Computed values

delafossite AgFeO2 in R-3m, (11-20) surface, ending in AgFeO2 over AgFeO2 / r2SCAN+U / moment within spheres of topmost atoms (Fe): 3.70 μB
δ-Gd$_{2}$Si$_{2}$O$_{7}$ in Pnma, (100) face, outermost layer 2 O, subsurface Si / r2SCAN meta-GGA / moment within spheres of topmost atoms (Gd): 6.83 μB
V$_{2}$NiRh$_{3}$ in Cmmm, (131) face, outermost layer V$_{2}$NiRh$_{3}$, subsurface V$_{2}$NiRh$_{3}$ / r2SCAN meta-GGA / moment within spheres of topmost atoms (V): 1.53 μB
LaFe$_{2}$Al$_{8}$ in Pbam, (010) face, outermost layer Al, subsurface LaAl, Al, Al, Al, Fe, Fe, Al and 3 Al / r2SCAN meta-GGA / moment within spheres of topmost atoms (Fe): 1.41 μB